First-principles data

| compound | space group | system | functional | remark | result |
|---|---|---|---|---|---|
| tetragonal Hf2MnIr | P4/mmm | (110) face, 9.0 Å slab | hybrid DFT (HSE06) | - | net magnetic moment 0.4 μB/atom |
| monoclinic RuNiGeSi | P21 | (001) face, 13.9 Å slab | DFT (r2SCAN) | - | work function 4.5 eV |
| Sc2Te3 | R-3 | (11-20) surface, 14.1 Å film | MACE-MPA-0 (machine-learned potential) | - | surface energy 0.5 J/m2 |
| ScZrAuZn | P4mm | - | DFT (r2SCAN) | - | density of states within about 0.4 eV of the Fermi level 0.795 states/eV per atom |
| orthorhombic VIn2Ga2 | Fmmm | - | MACE-MPA-0 (machine-learned potential) | - | shear modulus (Hill average) 37.02 GPa; Young's modulus (Hill average) 93.23 GPa; highest zone-centre vibration of the computed cell 273.2 cm⁻¹; energy of mixing from VGa4 and VIn4 in the Im-3m structure 14.93 meV/atom; Poisson's ratio (Hill average) 0.259; longitudinal speed of sound in a polycrystal 4.238 km/s |
| monoclinic HfTa5C6 | C2/m | substitutional Mn on the Ta site (site 3 of 3), site fraction 1/15 | SevenNet-l3i5 (machine-learned potential) | - | substitution energy 2.5 eV |
| MgY2Sc | P4/mmm | - | PET-MAD-S 1.6 (machine-learned potential) | without LO-TO splitting | highest zone-center phonon frequency 214 cm-1 |
| triclinic MgAuF5 | P-1 | substitutional In on the Mg site, site fraction 1/4 | hybrid DFT (HSE06) | - | calculated widest gap near the Fermi level 2.268 eV; calculated gap between filled and empty levels 2.268 eV; net spin moment of the cell 1 μB; largest spin moment on one atom 0.620 μB |
| VTaO4 | I-4m2 | neutral V vacancy, 30-atom cell | SOGGA | - | density of states within about 0.4 eV of the Fermi level 0.258 states/eV per atom; spin polarisation near the Fermi level 94.92 %; net spin moment of the cell 5 μB; largest spin moment on one atom 1.207 μB |
| orthorhombic Pd3Au3Cu2 | Immm | (100) face, 5.9 Å slab | DFT (r2SCAN) | - | surface energy 1.6 J/m2 |
| hexagonal Au5Ag | P-62m | (10-10) face, 8.6 Å slab | DFT (r2SCAN) | - | surface energy 1.1 J/m2 |
| beta1-Cu3Al | - | substitutional Cd on the Al site, 12.5% Cd-doped | HISS | - | density of states within about 0.4 eV of the Fermi level 0.209 states/eV per atom |
| rhombohedral InSbO3 | R3m | (11-20) face, 8.9 Å slab | DFT (r2SCAN) | doubtful: it includes the strain energy of another functional's geometry | surface energy 1.0 J/m2 |
| rhombohedral PtPd2Ni4 | R3m | (11-20) face, 5.3 Å slab | DFT (PBEsol) | - | density of states within about 0.2 eV of the Fermi level 1.791 states/eV per atom; spin polarisation near the Fermi level -77.84 %; largest spin moment on one atom 0.946 μB |
| orthorhombic SrAu2SnS4 | I222 | (010) face, 7.6 Å slab | hybrid DFT (HSE06) | - | calculated band gap 2.5 eV |
| monoclinic AuSb3Se3 | P21/m | substitutional Bi on the Sb site (next to 2 Au and 3 Se), site fraction 1/12 | hybrid DFT (HSE06) | - | substitution energy 0.0 eV |